DFT results

Task: estimate the LDA result for PtTiSi2 (#31).
Answer: density of electronic states g(E) within roughly 0.2 eV on either side of the Fermi level 0.432 states/eV per atom